DD-PBE0 on HSE06 geometries gives Li on Al's site in wurtzite AlN (space group P63mc) (charge 0, spin 1, about Cs symmetry, nucleus: Al with 4 N at 1.87 to 1.91 Å, 1.89 Å from the atom with the most spin, mean of 2 alike) a ²⁷Al quadrupolar coupling constant of 5.22 MHz and a net spin within the atom's Voronoi cell of -0.003 electrons.
DD-PBE0 on HSE06 geometries predicts that hafnium incorporated on the aluminum sublattice paired with magnesium incorporated on the aluminum sublattice (HfAl–MgAl) in θ-alumina (space group C2/m, #12) (charge -1, spin 1/2, on the Al site with 6 O at a mean 1.93 Å and the Al site with 6 O at a mean 1.93 Å, about C1 symmetry, nucleus: Al with 4 O at 1.75 to 1.80 Å, 3.01 Å from the atom with the most spin) has a ²⁷Al quadrupolar coupling constant of -5.69 MHz and a net spin within the atom's Voronoi cell of 0.092 electrons.
PBEsol on HSE06 geometries gives Al on Hf's site next to Lu on Hf's site in monoclinic HfO2 (space group P21/c) (charge -1, spin 1/2, about C1 symmetry, nucleus: Al with 6 O at 1.85 to 2.16 Å, part of the defect, 1.89 Å from the atom with the most spin) (remark: this charge is never the stable one) a ²⁷Al quadrupolar coupling constant of -3.50 MHz and a net spin within the atom's Voronoi cell of -0.004 electrons.